According to r2SCAN, YSc2Hf (R3m) has a mean atomic volume of 26 A^3/atom.
At the r2SCAN level, hexagonal CaPd3Au2 (P6/mmm) shows a Pd quadrupolar coupling magnitude of 104 MHz and a highest nuclear quadrupole resonance frequency of palladium of 30.8 MHz.
According to r2SCAN, La5Ru3Zn2 (I213) has a lightness (L*) of 80, a colour parameter a* of -1, a CIELAB b* of 0.00 and a CIE 1976 a,b chroma of 1.
According to r2SCAN+rVV10, monoclinic Ba3Ga2Sb4 (C2/m) (remark: metallic, and in good metals electrons carry most of the heat) has a Pugh ratio (K/G) of 2.09, a longitudinal sound velocity of 3.22 km s⁻¹, a S-wave velocity V_S of 1.74 km s⁻¹, an average sound speed v_avg of 1.94 km s⁻¹, a Debye characteristic temperature of 178 K and a κ_min of 0.35 W/m·K.
At the r2SCAN+rVV10 level, monoclinic TiSe3 (P2_1/m) shows an effective electron mass at 2° to the a direction of 0.19 m₀, an effective electron mass at 2° to the ab-plane normal of 2.2 m₀ and an electron effective mass along b of 2.7 m₀.
At the r2SCAN level, orthorhombic BaCuTe2O7 (Ama2) shows a Pugh ratio (K/G) of 1.82, a longitudinal sound velocity of 5.07 km s⁻¹, a S-wave velocity V_S of 2.85 km s⁻¹, an average sound speed v_avg of 3.18 km s⁻¹, a Debye characteristic temperature of 392 K and a κ_min of 1.0 W/m·K.
According to r2SCAN, orthorhombic YbMnSi (Pnma) has an E_f of -0.6 eV per atom.
At the r2SCAN level, Sr4Ce3NpN8 (R-3m) shows a Ce atomic magnetic moment μ(Ce) of 0.07 μB and a Np atomic magnetic moment μ(Np) of 2.59 μB.
At the r2SCAN level, tetragonal PtCrTiO6 (P4_2nm) shows a density of states at the Fermi energy of 0.031 per eV per atom.
According to r2SCAN, LaScO3 (I4/mcm) has a La 5d electron count per atom (filled states) of 1.1, a centre of gravity of the occupied La 5d states with respect to the top of the valence band of -2.29 eV, a La 4f electron count per atom (filled states) of 0.2, a centre of gravity of the occupied La 4f states with respect to the top of the valence band of -1.36 eV, a Sc 3d electron count per atom (filled states) of 1.2 and a centre of gravity of the occupied Sc 3d states with respect to the top of the valence band of -2.35 eV.
According to r2SCAN, rhombohedral CoPd (R-3m) has an E_f of 0.1 eV per atom.
According to r2SCAN, tetragonal HfNbNi2Si4 (P4mm) has an unscreened Drude plasma frequency ħω_p of 2.75 eV, a smallest principal Drude plasma energy ħω_p of 2.29 eV, an energy of the lowest plasmon mode of 19.27 eV, an α_s (opaque sample) of 45 %, a visible light transmittance of a 10 nm film of 21 % and a spectral extent of optical hyperbolicity of 0.00 eV.